DFT results

At the GGA-PBEsol level, titanium substituting for boron (Ti_B) in c-boron arsenide (neutral charge state, 1 unpaired electron, off-site Ti, resembling a vacancy–interstitial pair) (remark: its small supercell probably lowers the symmetry; rough, as its electronic state depends on the k-points) shows a distance r(Ti–B) to the nearest B (counting atoms neighbouring Ti or its initial position) of 2.16 Å, a Ti–B distance for the 2nd nearest B atom among the neighbors of Ti and of its initial site of 2.17 Å, a 3rd shortest Ti–B distance, counting neighbors of Ti and of its unrelaxed position of 2.19 Å, a distance r(Ti–As) to the nearest As (counting atoms neighbouring Ti or its initial position) of 2.40 Å, a Ti–As distance for the 2nd nearest As atom among the neighbors of Ti and of its initial site of 2.41 Å and a 3rd shortest Ti–As distance, counting neighbors of Ti and of its unrelaxed position of 2.43 Å.